First-principles data

Formula  System  Theory  Remark  Mean initial-state N 1s binding energy shift relative to the average in the GaN interior [eV]  Lower end of the range of initial-state N 1s binding energy shifts from the average line inside the GaN [eV]  max ΔBE(N 1s), initial state only, vs. the mean line inside the GaN [eV]
Si3N4 on GaN(1-100)  model's 14 N atoms bonded to three Ga and one Si in the GaN in a stack  PBEsol on HSE06 geometries  atoms' shifts narrowly missed their lab check; one small model of the interface  0.10  -0.15  0.47
pseudomorphic Al0.5Ga0.5N on GaN(0001)  model's 8 N atoms bonded to three Ga and one Al in the Al0.5Ga0.5N in a stack  PBEsol on HSE06 geometries  atoms' shifts narrowly missed their lab check; one small model of the interface; the alloy is an ordered stand-in; includes this model's interface dipole  -0.10  -0.11  -0.10